At the PBEsol, with HSE06's band energies level, LaCdSbO (P4/nmm) shows a share of electron resistivity from LA and TA phonon scattering (nearest 5%) of 15 %, an electron transport relaxation time τe of 18 fs, an electron mobility along the highest-mobility axis (full matrix elements) of 41 cm²/(V s), an absolute value of the Seebeck coefficient S at n = 10¹⁸ cm⁻³ (n-type, same model) of 520 μV/K, a m*_DOS (electrons, HSE06 bands) of 2.06 mₑ and a μe ⊥ c (tetragonal, trigonal or hexagonal) of 21 cm²/(V s). At the r2SCAN meta-GGA level, orthorhombic Zn3Pt4Ti (Pmma) shows a modulus of rigidity (G) of 72 GPa and a Young's modulus of 194 GPa.